VCrPt4 [Pmmm, #47] (+1.5% uniaxial strain along [010]) was studied in PBEsol (remark: without LO-TO splitting), where its top optical phonon equals 244 cm-1.
Within SOGGA, ZrMoGe2Si2 [C2/m, #12] (remark: doubtful: it includes the strain energy of another functional's geometry) is found to have an energy of formation of -0.48 eV/atom.
Co4CuAgAl2 [Cmmm] (+4.5% biaxial strain in the (001) plane) was studied in r2SCAN, where its net moment equals 0.79 μB/atom.
Within r2SCAN, K2AuF [R-3m, #166] is found to have a mean electron mass of 0.49 m_e.